When C1 Y3 (#166) is calculated with HSE (remark: doubtful: it includes the strain energy of another functional's geometry), the formation energy is -0.22 eV/atom. When Ca4 S6 Sc1 Y1 (#12) is calculated with HSE, the calculated energy band gap is 0.00 eV. We ran optB88-vdW on HfW2N (P4/nmm) and found that its density of states N(E) averaged over approximately E$_{F}$ ± 0.2 eV is 0.470 states/eV per atom. When Mo1 Ru1 V2 (#123) is calculated with r²SCAN, the cell length a is 4.275 Å, the lattice constant c is 3.014 Å, the density is 9.011 g/cm^3 and the average nearest-neighbour interatomic distance is 2.615 Å. We ran MACE-MPA-0 (machine-learned potential) on ordered Y$_{3}$Al$_{0.5}$Ga$_{0.5}$N (#225) and found that its atomic volume is 21.7 A^3/atom. When CdHg2Se2Te (Cmc21) is calculated with PET-OMAD-S+D3(BJ) (machine-learned potential), the modulus of rigidity (Hill average) is 11.91 GPa, the aggregate Young's modulus Y (VRH) is 33.11 GPa, the Voigt-Reuss-Hill Poisson ratio ν$_{VRH}$ is 0.391, the longitudinal sound speed in the polycrystalline material is 2.968 km/s, the transverse wave speed c$_{T}$ in a polycrystalline solid is 1.258 km/s and the Debye temperature from elastic constants is 137.2 K. We ran GGA-PBEsol on Al2 Ba1 Pt1 (#160) and found that its formation energy is -0.69 eV/atom. When BaSnZnSb2 (Cmc21) is calculated with PET-OMAD-S (machine-learned potential), the formation energy is -0.45 eV/atom. We ran GGA-PBEsol on Pt1 Sr1 Zn1 (#194) and found that its modulus of rigidity (Hill average) is 27.17 GPa, its aggregate Young's modulus Y (VRH) is 71.70 GPa, its elastic constant C$_{11}$ is 129.2 GPa, its elastic constant C$_{12}$ is 81.97 GPa, its elastic constant C$_{13}$ is 41.07 GPa and its elastic constant C$_{33}$ is 67.49 GPa. When Ba4 Cl4 I1 Sb1 (#8) (under uniaxial strain of +0.5% in the [010] direction) is calculated with TPSSh, the calculated direct band gap is 2.329 eV. We ran r2SCAN+D3(BJ) on Ba2TlIO6 (R3) (on the lattice of Sr2TlIO6) and found that its min. optical phonon freq. at Γ (imag. as negative) is -89.21 1/cm, its mean clamped-ion dielectric constant is 4.614 and its static refractive index n(0) averaged over directions is 2.148. When InGa2Al3As6 (P3m1) is calculated with r²SCAN, the atomic volume is 23.7 A^3/atom.